GGA-PBEsol run on rock-salt MgS(001) slab [Fm3̄m, no. 225], 15.7 Å film (remark: doubtful: it includes the strain energy of another functional's geometry) finished: surface energy γ = 0.51 J/m^2
GGA-PBEsol run on orthorhombic tridymite (SiO₂) [C222₁, no. 20], (110) surface plane, 13.1 Å film finished: surface energy γ = 1.86 J/m^2 [experiment: SiO2 (phase not stated): mean surface energy 0.287 J/m²]
PBEsol+D3 run on KNO₃ phase IV(010) slab [Pnma, no. 62], 10.6 Å film finished: surface energy γ = 0.46 J/m^2
WC run on Tl₆TeO₆(0001) slab [R3̄, no. 148], 11.2 Å film (remark: doubtful: it includes the strain energy of another functional's geometry) finished: surface energy γ = 0.29 J/m^2
GGA-PBEsol run on TiTaSi₄(010) slab [Amm2, no. 38], 7.1 Å film finished: surface energy γ = 2.02 J/m^2
GGA-PBEsol run on CoWP(001) slab [Pnma, no. 62], 10.0 Å film finished: surface energy γ = 2.80 J/m^2
SevenNet-l3i5 (machine-learned potential) run on wurtzite CuCl(112̄0) slab [P6₃mc, no. 186], 5.6 Å film finished: surface energy γ = -0.03 J/m^2
MACE-MPA-0 (machine-learned potential) run on ordered Hf₀.₅Ti₀.₅O₂(010) slab [P2₁2₁2, no. 18], 10.1 Å film finished: surface energy γ = 1.01 J/m^2
rigid-ion Morse (force field) run on Ba₃Sc₂O₆(101) slab [I4/mmm, no. 139], 4.0 Å film finished: surface energy γ = 0.90 J/m^2
PET-OMAD-S (machine-learned potential) run on ScGe(010) slab [Cmcm, no. 63], 5.1 Å film finished: surface energy γ = 1.06 J/m^2
rSCAN run on Si2CGe [Pmn21], (110) surface, 9.2 Å film (remark: doubtful: it includes the strain energy of another functional's geometry) finished: surface energy γ = 1.56 J/m^2
r²SCAN run on W2MoSi6 [Fmmm], (100) surface, 6.8 Å film (remark: doubtful: it includes the strain energy of another functional's geometry) finished: surface energy γ = 2.38 J/m^2
MACE-MPA-0 (machine-learned potential) run on FeCoO₂(110) slab [P4/mmm, no. 123], 4.2 Å film (remark: not the ground state) finished: surface energy γ = 0.75 J/m^2
r²SCAN run on Nb₂MoSi₆(001) slab [C222, no. 21], 19.6 Å film finished: surface energy γ = 2.23 J/m^2
GGA-PBEsol run on TiWRu2 [P4/mmm], (110) surface, 6.3 Å film finished: surface energy γ = 2.74 J/m^2
GGA-PBEsol run on CoAu₃Cu₂Sn₆(101̄0) slab [P3̄m1, no. 164], 10.8 Å film finished: surface energy γ = 0.87 J/m^2